Simulation summary

tetragonal perovskite PTO
functional: PBE0
computed VBM–CBM gap: 3.9 eV

PdIr3GeSi3 (space group Pm), on the lattice of PdNi3GeSi3
functional: DFT (PBE)
computed VBM–CBM gap: 0.0 eV

SnSi3 (space group P-4m2)
functional: vdW-DF2
computed VBM–CBM gap: 0.5 eV

monoclinic SiAl6 (space group C2/m, monoclinic)
functional: revPBE+D3(BJ)
computed VBM–CBM gap: 0.0 eV